Computed values

Q: What does HSE06 (relaxed in HSE06) give for oxygen interstitial in low-density a-InGaZnO4 with a density of 5.53 g cm⁻³ (remark: a learned potential made the glass; not checked against measurements, and a related check on crystals missed)?
A: The std. dev. over sites of the effective correlation energy U is 0.36 eV.

Task: estimate the HISS + one-dimensional multiphonon theory with HSE06 coupling result for the Au-Na pair (Au_Si–Na_i) in elemental silicon (μ_tot(q = +1) = 1 μB, μ_tot(q = 0) = 0 μB) (remark: the spin is unsure; from an extrapolated curve; such values missed their lab check badly, and real capture can be far faster).
Answer: direct multiphonon hole capture cross-section at 300 K, charge state 0 1e-15 cm²

Task: estimate the r2SCAN result for the recoil ejection of H from the surface of α-cristobalite SiO2 (101) face, 4.9 single silanols per square nanometre, after adding 3.7 HCl units per square nanometre (kick along the outward normal to the H atom and not to its ligands, which has 1 H-Cl bond to the surface or its ligands and lies 0.40 Å below the highest atom, 1.63 nm² cell at 0 K) (remark: not checked against measurements).
Answer: rigid dissociation energy for loss of neutral H (no atoms relaxed) 4.41 eV

Q: What does HSE06 give for the Si-vacancy pair (Si_Ga–v_Ga) in gallium monophosphide (net charge +1, electron spin 3/2, roughly Cs local symmetry) (remark: the ground state is unsure)?
A: The total gallium spin population is 0.21 electrons, the total phosphorus spin population is 2.77 electrons and the total silicon spin population is 0.02 electrons.

Q: What does LAK with a full core hole on r2SCAN geometries give for an O atom (neighbours Zn at 2.09 Å (which has 4 O), In at 2.22 Å (5 O), In at 2.23 Å (5 O), In at 2.34 Å (7 O)) in amorphous indium gallium zinc oxide with an atomic ratio of In:Ga:Zn = 2:1:2 (quenched structure 5, no defects, broadening of 1 eV, energy axis shifted so the ZnO peak matches experiment) (remark: such values missed their lab check; a learned potential made the glass)?
A: The E_onset (O K-edge, σ = 0.25 Mb) is 531.27 eV, the center of mass of the O K-edge XAS spectrum between 528 and 548 eV is 537.97 eV, the photon energy of the 1st of 4 absorption maxima at the oxygen K edge is 532.6 eV, the energy of the 2nd of 4 peaks in the O K-edge XANES is 535.9 eV, the O K-edge absorption peak energy (3rd of 4 peaks) is 539.4 eV and the O K-edge NEXAFS peak position (4th of 4) is 546.1 eV.

Task: estimate the RPBE//rev-vdW-DF2 result for the reaction SiH2Cl2* → SiH2Cl* + Cl* on Si-terminated C54-TiSi2(111) precovered with 3.9 (Cp) per nm² (slab area 1.82 × 10⁻¹⁴ cm² per cell) (remark: the layer has a lower arrangement that the search missed; the barrier may be too high, as the path starts above the reactants' lowest state; only an estimate, as no saddle converged; further bonds break past the saddle; the reactant is unbound in this method, so this means little).
Answer: ETS − EIS, with the adsorbed reactant as initial state 1.43 eV

Q: What does ωB97M-V/SMD//B3LYP-D4 give for the first intermediate in the aqueous cleavage of the Si-O bond of SiF3-OSiH3 (a cluster model of SiO2) by HF (2 further explicit waters, etchant at 1 mol/L, associative path; at this point: adduct)?
A: The bond order (Wiberg) of the Si–O linkage to the departing fragment is 0.65, the IAO-derived charge of the silicon center is 2.06 e and the leaving-oxygen IAO charge is -0.99 e.

Q: What does HSE06 give for O_i in a-Ga-Zn-O (Ga:Zn = 1:2) (Fermi level at the conduction band edge, relative to ½O2) (remark: a learned potential made the glass; not checked against measurements, and a related check on crystals missed)?
A: The site-to-site standard deviation of the formation energy in charge state 0 is 0.28 eV and the site-to-site standard deviation of the formation energy in charge state -2 is 0.26 eV.

Task: estimate the HSE06 on r2SCAN geometries result for an O atom (bonded to 2 In and 2 Ga; 3.87 Å from the defect) at interstitial H (charge +1; as a hydroxyl; nearest metals Ga at 2.4 Å, Ga at 2.4 Å, In at 2.8 Å, In at 2.9 Å and Ga at 3.0 Å) in amorphous ternary oxide containing indium and gallium in a mole ratio of 1 to 1 (remark: such values missed their lab check; a learned potential made the glass; includes a lasting rearrangement of the glass).
Answer: ¹⁷O QCC (C_Q) -2.04 MHz

Q: What does r2SCAN+rVV10 give for the etch step (*N)2(*NH)SiCl + HCl(g) → (*N)(*NH)SiCl2 + *NH (HCl breaking the Si-N back bond (to *N)) on (0001) surface of β-Si3N4 terminated by Cl (6.0 nm⁻²) and NH (6.0 nm⁻²) (simulation box with 1.50 nm² in-plane area) (remark: this method missed its lab check on barriers; a higher saddle may lie on the way; the saddle covers only a later part of the step; the saddle may be that of another motion)?
A: The activation energy from the adsorbed state is 2.74 eV and the barrier height relative to the separated reactants is 2.57 eV.

Task: estimate the r2SCAN molecular dynamics result for the recoil ejection of F from the surface of clean Mo(100) + 10.1 F/nm² (single trajectory, topmost F bonded to 2 Mo atoms of the slab and given 5.968 eV of kinetic energy along the outward normal, 0.79 nm² supercell, T = 0 K).
Answer: F restoring force (t = 7.12 fs) 2.92 eV/Å, F restoring force (t = 15.32 fs) 2.74 eV/Å, F restoring force (t = 23.57 fs) 2.04 eV/Å, F restoring force (t = 35.72 fs) 0.99 eV/Å, F restoring force (t = 50.2 fs) 0.46 eV/Å and F restoring force (t = 63.61 fs) 0.30 eV/Å

Task: estimate the harmonic transition-state theory on rev-vdW-DF2 result for the reaction Ru(cymene)(chd)* → Ru(cyclo[CH2CHCHCHCHCH])(cymene)* + H* on Ru(10-15) precovered with 11.8 H per nm² (1.69 nm² cell, chd: 1,3-cyclohexadiene, cymene: p-cymene) (remark: this method missed its lab check on clean surfaces' barriers; an adsorbate's ring lies on the surface, and has nearly left its metal; an adsorbed state may be short-lived; it may split as it lands; no saddle, as the path falls straight to the products; may be too fast, as any rise to the separated fragments isn't counted).
Answer: log10 kf(200 °C) in s⁻¹ 12.6, log10 kf(300 °C) in s⁻¹ 12.6 and log10 kf(400 °C) in s⁻¹ 12.6

Q: What does HSE06 give for a missing nitrogen atom with 2 added hydrogen atoms near the Al0.25Ga0.75N(0001)/Al2O3 interface (d = 1.5 Å into Al0.25Ga0.75N, interface 1: Ga-polar Al0.25Ga0.75N(0001)/Al2O3) (remark: one site in one model)?
A: The total spin magnetic moment (q = -2) is 1 Bohr magnetons and the largest Hirshfeld atomic magnetic moment, on Ga, in charge state -2 is 0.17 Bohr magnetons.

Q: What does ωB97M-V//ωB97X-D3(BJ) give for the gas-phase dissociation HNMe2⁺ → NMe2⁺ (rearranged) + H (parent molecule: dimethylamine) (remark: not checked against measurements)?
A: The D(0 K) is 1.49 eV.

Task: estimate the r2SCAN result for the N-H pair (N_O–H_i) in argutite (germanium(IV) oxide) (charge +1, Cs symmetry, atom: the defect's H, with 1 O as neighbours).
Answer: H···A distance (A = nearest acceptor faced by O–H, here O) 1.91 angstrom, R(O···O) to the nearest acceptor faced by the O–H group 2.89 angstrom and angle at H between the donor O and the nearest acceptor (O) that the O-H group faces 171 degrees

Task: estimate the DD-RSH-CAM result for the H interstitial (H_i) in Al2SbAs in P-4m2 (ordered alloy) (remark: a lower state may be missing; spin-orbit coupling matters here, and is left out; this method missed its lab check).
Answer: charge-state transition level (1+/1-) referenced to the VBM 0.63 eV and charge-state transition level (1+/1-) under the CBM 0.79 eV